Crystal, Symmetry, Functional, Density of states within about 0.2 eV of the Fermi level [states/eV per atom]
Mo3WTa, "I4mm, No. 107", MS1, 0.377